Simulation summary

crystal & case & method & remark & isotropic ¹³C hyperfine coupling constant [MHz] & dipolar ¹³C hyperfine coupling constant T (A∥ = a_iso + 2T) [MHz] & integrated spin magnetization in the atom's Voronoi volume [electrons] \\
\hline
cubic diamond (C) & complex of a N substitutional and H at an interstitial site, charge +1, spin 1/2, about C3v symmetry, nucleus: C with 4 C at 1.52 to 1.55 Å, 2.27 Å from the atom with the most spin, mean of 3 alike & DD-PBE0 on HSE06 geometries & - & 25.2 & 4.52 & 0.034 \\
4H-SiC & complex of As incorporated on the Si sublattice and interstitial C, 4H polytype, charge 0, spin 1/2, on the hexagonal site of Si, about Cs symmetry, nucleus: C with 1 C at 1.40 Å, 1 As at 1.77 Å and 3 Si at 1.98 to 2.22 Å, part of the defect and with the most spin & PBEsol on HSE06 geometries & - & 29.0 & 39.1 & 0.423 \\
ferroelectric orthorhombic HfO₂ & C incorporated on the O sublattice, charge -1, spin 1/2, on the O site with 4 Hf at a mean 2.18 Å, about C1 symmetry, nucleus: C with 4 Hf at 2.13 to 2.21 Å, part of the defect and with the most spin & PBEsol on HSE06 geometries & the electron may be partly the host's own & 32.5 & 53.3 & 0.614 \\